We ran r2SCAN meta-GGA on Bi2O6SrZr in R-3, rhombohedral (fixed CaBi2ZrO6 cell) (remark: without LO-TO splitting) and found that its maximum zone-center phonon frequency (no LO-TO splitting) is 690 cm^-1.
When stannite-type Cu2HgSnTe4 (+0.75% biaxial strain parallel to (001)) is calculated with PET-MAD-S 1.6 (machine-learned potential) (remark: without LO-TO splitting), the maximum zone-center phonon frequency (no LO-TO splitting) is 181 cm^-1.